HSE06-D3(BJ) on r²SCAN+rVV10 geometries predicts that a bilayer of WSiGeN4 (N-Si-N-W-N-Ge-N from the bottom) on MoSi2N4 in AbBcBbA AcCbCcA stacking (anion positions in capital letters, lowest plane first, strained to remove the lattice mismatch) (remark: not checked against measurements; sensitive to the layer spacing, which this method didn't relax) has an energy relative to AbBcBbA BaAcAaB stacking of 122.88 meV per unit cell.